Calculated properties

Compound, System, Theory, Remark, Result
interstitial hydrogen near the interfaces of Si₃N₄ with the two polar faces of GaN, "in a-Si₃N₄, 0.9 Å from the Si₃N₄/GaN(000-1) interface (N face, interface 2), bound to 1 N for q = +1 and 1 Si for q = -1", HSE06, one site in one model, "M_tot (spin) for charge state +1 0.00 Bohr magnetons; shortest interatomic distance from the H atom to a bonded neighbour, N, charge state +1 1.018 Å; intrinsic atomic orbital (IAO) partial charge of H in charge state +1 0.30 e"
Te-for-S substitution in a freestanding 2H-phase WS₂ monolayer, -, HSE06, "such sites, shapes and spins missed their lab check", "net spin magnetic moment (q = 0) 0.0 Bohr magnetons; nearest-neighbor distance of the Te atom (to W) in the 0 charge state 2.71 Å; Bader partial charge on the Te atom, cell charge 0 -0.17 e"
interstitial hydrogen near the Si₄O₅N₂/Si(001) heterointerface, "1.3 Å into Si from interface 1, 1 Si bonds at q = +1, 1 Si bonds at q = -1", HSE06, one site in one model, "M_tot (spin) for charge state 0 1 Bohr magnetons; shortest interatomic distance from the H atom to a bonded neighbour, Si, charge state 0 1.497 Å; intrinsic atomic orbital (IAO) partial charge of H in charge state 0 -0.15 e; maximum Hirshfeld spin moment on a single atom (Si), charge state 0 0.41 Bohr magnetons"
unsupported single-layer h-BN containing one B monovacancy (V_B) with a single Ar atom on it, physisorbed, rev-vdW-DF2 on r²SCAN+rVV10 geometries, -, total spin moment Ms 1 Bohr magnetons; size of the largest atomic moment that opposes the main one (in its PAW sphere) 0.38 μB; size of the largest atomic moment (in its PAW sphere) 0.52 μB
I-for-Te substitution in a freestanding 2H-phase MoTe₂ monolayer, -, HSE06, "may be a broken-symmetry spin state; such sites, shapes and spins missed their lab check", net spin magnetic moment (q = 0) 1 Bohr magnetons
Hf_Zr in free-standing monolayer 1T-ZrS₂, -, HSE06, "such sites, shapes and spins missed their lab check", "net spin magnetic moment (q = +2) 0.0 Bohr magnetons; nearest-neighbor distance of the Hf atom (to S) in the +2 charge state 2.46 Å; Bader partial charge on the Hf atom, cell charge +2 2.24 e; net spin magnetic moment (q = 0) 0.0 Bohr magnetons; nearest-neighbor distance of the Hf atom (to S) in the 0 charge state 2.55 Å; Bader partial charge on the Hf atom, cell charge 0 2.29 e"
Si vacancy with added 2 H near the interface of SiO2 on Si(001) (model 3), 3.4 Å on the silicon side of interface no. 1, HSE06, one site in one model, "M_tot (spin) for charge state -1 1 Bohr magnetons; maximum Hirshfeld spin moment on a single atom (Si), charge state -1 0.26 Bohr magnetons"
Pb_In in free-standing monolayer InSe, -, HSE06, "such sites, shapes and spins missed their lab check", "net spin magnetic moment (q = -1) 0.0 Bohr magnetons; nearest-neighbor distance of the Pb atom (to Se) in the -1 charge state 2.91 Å; Bader partial charge on the Pb atom, cell charge -1 0.74 e"
C_Se defect in freestanding single-layer 2H-WSe₂ at +4% biaxial strain, -, HSE06, "such sites, shapes and spins missed their lab check", "net spin magnetic moment (q = 0) 0.0 Bohr magnetons; nearest-neighbor distance of the C atom (to W) in the 0 charge state 2.05 Å; Bader partial charge on the C atom, cell charge 0 -1.09 e; net spin magnetic moment (q = -1) 1 Bohr magnetons; nearest-neighbor distance of the C atom (to W) in the -1 charge state 2.05 Å; Bader partial charge on the C atom, cell charge -1 -1.16 e"
interstitial O atom in the vicinity of the a-HfO₂/a-InGaZn₄O₇ interface, "2.8 Å into the amorphous InGaZn4O7 from interface 1, bonded to 1 In + 1 O + 1 Zn at charge +1, bonded to 1 Ga + 3 Zn at charge -2", HSE06, one site in one model, "M_tot (spin) for charge state +1 1 Bohr magnetons; closest-neighbor bond length of the O atom, to another O, charge state +1 1.308 Å; intrinsic atomic orbital (IAO) partial charge of O in charge state +1 -0.33 e; maximum Hirshfeld spin moment on a single atom (O), charge state +1 0.48 Bohr magnetons"
one Br atom on free-standing monolayer h-BN with a single B vacancy, at the transition state for passing through, r²SCAN+rVV10, -, total spin moment Ms 0.00 Bohr magnetons
an N dangling bond (backed by two Si) with S in place of the N near the interface of SiO2 on Si3N4, 6.0 Å into the amorphous Si3N4 from interface 2, HSE06, one site in one model, "M_tot (spin) for charge state +2 0.00 Bohr magnetons; shortest interatomic distance from the S atom to a bonded neighbour, N, charge state +2 1.746 Å; intrinsic atomic orbital (IAO) partial charge of S in charge state +2 0.02 e"
V_O defect in the interface region of HfO₂ on Si(001), "interface 1: HfO₂/top Si(001) face, depth into amorphous HfO₂: 2.7 Å, site coordination: 3 Hf", HSE06, one site in one model, "M_tot (spin) for charge state +2 0.00 Bohr magnetons; d_min(Hf–Hf) across the vacancy, q = +2 3.79 Å"
interstitial H atom in the vicinity of the a-HfO₂/a-In₃GaZn₂O₈ interface, "within amorphous HfO₂, 6.2 Å off interface 2, attached to 1 O in charge state q = +1, to 3 Hf in charge state q = -1", HSE06, one site in one model, "M_tot (spin) for charge state +1 0.00 Bohr magnetons; shortest interatomic distance from the H atom to a bonded neighbour, O, charge state +1 0.988 Å; intrinsic atomic orbital (IAO) partial charge of H in charge state +1 0.36 e"
Si dangling bond (backed by two Si and one O) with P in place of the Si near the interface of Al2O3 on Si(001), "0.6 Å from the bottom Al₂O₃/Si(001) interface (interface 2), on the Si side", HSE06, one site in one model, "M_tot (spin) for charge state -2 0.00 Bohr magnetons; shortest interatomic distance from the P atom to a bonded neighbour, Si, charge state -2 2.212 Å; intrinsic atomic orbital (IAO) partial charge of P in charge state -2 -0.49 e"
one B atom on free-standing pristine hexagonal bilayer SiO2, at the transition state for passing through, RPBE-D3(0) on r²SCAN+rVV10 geometries, -, total spin moment Ms 1 Bohr magnetons
H adatom on free-standing monolayer 2H-MoSe₂, -, HSE06, "the same atoms are lower as another defect; such sites, shapes and spins missed their lab check", "net spin magnetic moment (q = +1) 0.0 Bohr magnetons; nearest-neighbor distance of the H atom (to Se) in the +1 charge state 1.47 Å; vertical height of H above the outermost atomic layer of the monolayer, charge state +1 1.34 Å; Bader partial charge on the H atom, cell charge +1 0.01 e; net spin magnetic moment (q = 0) 1 Bohr magnetons; nearest-neighbor distance of the H atom (to Se) in the 0 charge state 1.52 Å"
"missing O atom with S added, near the boundary of amorphous SiO₂ on amorphous InGaZnO₄", "depth in a-InGaZnO₄ = 1.2 Å, relative to interface 2", HSE06, one site in one model, "M_tot (spin) for charge state 0 0.00 Bohr magnetons; shortest interatomic distance from the S atom to a bonded neighbour, In, charge state 0 2.472 Å; intrinsic atomic orbital (IAO) partial charge of S in charge state 0 -0.45 e"
Si vacancy near the interface of SiO2 on 4H-SiC(11-20), "6.8 Å past interface 2 into 4H-SiC, position bonded to 4 carbon atoms", HSE06, one site in one model, "M_tot (spin) for charge state -1 3 Bohr magnetons; d_min(C–C) across the vacancy, q = -1 3.32 Å; maximum Hirshfeld spin moment on a single atom (C), charge state -1 0.49 Bohr magnetons"
oxygen vacancy near the Al₂O₃/Al₀.₂₅Ga₀.₇₅N(0001) interface, "3.2 Å into amorphous Al₂O₃ from interface 2 (N face, (000-1), of Al₀.₂₅Ga₀.₇₅N), site bonded to 3 Al", HSE06, one site in one model, "M_tot (spin) for charge state 0 0.00 Bohr magnetons; d_min(Al–Al) across the vacancy, q = 0 3.13 Å"
an O vacancy with added NH near the interface of amorphous Al2O3 on bixbyite In2O3(001), 0.0 Å into the bixbyite In2O3 from interface 1, HSE06, one site in one model, "M_tot (spin) for charge state +1 1 Bohr magnetons; maximum Hirshfeld spin moment on a single atom (N), charge state +1 0.67 Bohr magnetons"
V_N defect in the interface region of Si₃N₄ on Si(001), "a-Si₃N₄ side, 1.6 Å from interface 2, site with 3 Si nearest neighbors", HSE06, one site in one model, "M_tot (spin) for charge state -1 0.00 Bohr magnetons; d_min(Si–Si) across the vacancy, q = -1 2.50 Å"
"As dangling bond (backed by one As, one Ga and one In) with added F near the interface of Al2O3 on As-terminated In0.5Ga0.5As(001)", "0.9 Å deep in In₀.₅Ga₀.₅As, interface 1, top As-terminated In₀.₅Ga₀.₅As(001)/Al₂O₃ interface", HSE06, one site in one model; the passivant doesn't stay bonded at the defect; the defect moves or rebonds away from this site, "M_tot (spin) for charge state -2 0.00 Bohr magnetons; shortest interatomic distance from the F atom to a bonded neighbour, Al, charge state -2 1.678 Å; intrinsic atomic orbital (IAO) partial charge of F in charge state -2 -0.57 e"
free-standing ML 2H-MoS₂ containing a same-plane V_SV_S divacancy, -, HSE06, "such sites, shapes and spins missed their lab check", net spin magnetic moment (q = +1) 1 Bohr magnetons; net spin magnetic moment (q = 0) 0.0 Bohr magnetons; net spin magnetic moment (q = -1) 1 Bohr magnetons; net spin magnetic moment (q = -2) 2 Bohr magnetons
Ga dangling bond (backed by two Sb and one O) with added H near the interface of Al2O3 on Ga-terminated GaSb(001), "interface 1 (cation-terminated upper (001) face of GaSb under Al₂O₃), 0.0 Å into GaSb", HSE06, one site in one model, M_tot (spin) for charge state 0 0.00 Bohr magnetons
Ge vacancy near the SiO₂/strained Si₀.₇₅Ge₀.₂₅(001) interface (in-plane lattice parameter of Si), "7.7 Å into Si₀.₇₅Ge₀.₂₅ from interface 1, local environment 1 Ge + 3 Si", HSE06, one site in one model, M_tot (spin) for charge state 0 0.00 Bohr magnetons; shortest Si-Ge distance across the vacancy in charge state 0 2.86 Å
O-vacancy defect near the interface of an amorphous HfO₂ film on amorphous In₂O₃, "a-In₂O₃ side, 1.6 Å from interface 2, site with 4 In nearest neighbors", HSE06, one site in one model, "M_tot (spin) for charge state +2 0.00 Bohr magnetons; d_min(In–In) across the vacancy, q = +2 3.48 Å"
interstitial H atom in the vicinity of the a-Al₂O₃/a-SiO₂ interface, "within amorphous SiO₂, 0.3 Å off interface 2, attached to 1 O in charge state q = +1, to 1 Al in charge state q = -1", HSE06, one site in one model, "M_tot (spin) for charge state +1 0.00 Bohr magnetons; shortest interatomic distance from the H atom to a bonded neighbour, O, charge state +1 0.998 Å; intrinsic atomic orbital (IAO) partial charge of H in charge state +1 0.40 e"
interstitial H atom in the vicinity of the a-Al₂O₃/a-In₃GaZn₂O₈ interface, "d = 3.3 Å from interface 2 into a-In₃GaZn₂O₈, bonding: 1 O (q = +1), 1 In + 1 Zn (q = -1)", HSE06, one site in one model, "M_tot (spin) for charge state -1 0.00 Bohr magnetons; shortest interatomic distance from the H atom to a bonded neighbour, In, charge state -1 1.778 Å; intrinsic atomic orbital (IAO) partial charge of H in charge state -1 -0.28 e"
"V_O with NH added, near the amorphous Al₂O₃/amorphous InGa₃Zn₂O₈ interface", "depth in a-InGa₃Zn₂O₈ = 0.3 Å, relative to interface 1", HSE06, one site in one model; the passivant doesn't stay bonded at the defect, "M_tot (spin) for charge state +2 2 Bohr magnetons; maximum Hirshfeld spin moment on a single atom (N), charge state +2 1.57 Bohr magnetons"
V_O with 2 added H near the a-Al₂O₃/a-InGaZn₄O₇ interface, "depth in a-InGaZn₄O₇ = 2.2 Å, relative to interface 1", HSE06, one site in one model, M_tot (spin) for charge state 0 0.00 Bohr magnetons
oxygen vacancy near the SiO₂/GaN(1-100) interface, "a-SiO₂ side, 3.5 Å from interface 2, site with 2 Si nearest neighbors", HSE06, one site in one model, "M_tot (spin) for charge state +2 0.00 Bohr magnetons; d_min(Si–Si) across the vacancy, q = +2 5.17 Å"